Simulation summary

Formula & Space group & Case & Method & Remark & Workfunction [eV] \\
\hline
YB2C & Pbam & (010) surface, 3.4 Å film & optB86b-vdW & - & 3.02 \\
(1 0 0) VSiSb surface & P4/nmm, no. 129 & 7.0 Å film & DFT-HSE06 & - & 4.17 \\
(0 0 1) SnTi2 surface & I4/mmm, no. 139 & 18.0 Å film & r2SCAN+SOC & - & 3.55 \\
(1 1 0) InPdPtSc surface & F-43m, no. 216 & 6.9 Å film & DFT-HSE06 & - & 4.21 \\
(1 0 0) Pt2ScSi2 surface & P4/nmm, no. 129 & 7.7 Å film & DFT-PBEsol & - & 4.54 \\
(1 1 0) AlRh2Mg surface & P4/mmm, no. 123 & 8.5 Å film & DFT-PBEsol & - & 4.50 \\
(0 0 1) Ni2Co5 surface & C2/m, no. 12 & 10.8 Å film & AM05 & - & 3.91 \\
(1 0 0) CrB-type zirconium monosilicide surface & - & 11.2 Å film & r2SCAN+D3(BJ)-ATM & - & 3.96 \\
1T-niobium(IV) telluride & - & free-standing 2D crystal, 1 layer & r2SCAN+D3(BJ) & - & 4.72 \\
In3PdSc4 & - & (110)-cut slab, about 9 Å thick (on the ordered crystal's own axes), with Al for the outermost In & HSE12s & - & 3.73 \\
(1 0 0) VNb5 surface & C2/m, no. 12 & 14.5 Å film & DFT-r2SCAN & - & 3.68 \\
(0 0 1) MnP-type nickel monogermanide surface & - & 11.5 Å film & DFT-PBEsol & - & 4.46 \\
(1 1 0) Au2ScMg surface & Fm-3m, no. 225 & 14.0 Å film & DFT (LDA) & - & 4.08 \\
(11-20) PdTiGe surface & P63mc, no. 186 & 6.3 Å film & DFT-PBEsol & - & 4.73 \\
Ca3La4 & - & (101) film, about 11 Å thick ({771} on the underlying cubic axes), with Ba for the outermost Ca & DFT-r2SCAN & - & 2.59 \\
(10-10) Co5Fe surface & P-3m1, no. 164 & 6.8 Å film & HSE12s & doubtful: the cells may differ in a second way, such as a distortion that only some of them made, so their differences needn't come from the stated change & 4.52 \\
Ni3Si (trinickel silicide) & Pm-3m, no. 221 & (3 1 1) slab, 7.3 Å film & DFT-HSE06 & - & 4.66 \\
Nb2Te & P4/nmm, no. 129 & free-standing 2D crystal, 2 layers & rVV10 & - & 3.95 \\
(1 1 0) Al5TaTi4 surface & P2/m, no. 10 & 5.2 Å film & DFT-r2SCAN & - & 3.75 \\
(1 0 1) AlRu3Nb2 surface & P4/mmm, no. 123 & 11.7 Å film & vdW-DF & - & 3.33 \\
(1 1 0) Ni3Pt2Fe3Mn2 surface & P4mm, no. 99 & 3.7 Å film & DFT-r2SCAN & not the ground state & 4.60 \\
(0001) GaCo2Ge2 surface & P-3m1, no. 164 & 18.9 Å film & WC & - & 4.72 \\
Pt2B & - & (10-11) film, about 10 Å thick, with Ni for the outermost Pt & DFT-PBEsol & - & 5.51 \\
(1 1 0) In3Pt2Sr surface & Cmcm, no. 63 & 13.5 Å film & DFT-PBEsol & - & 2.67 \\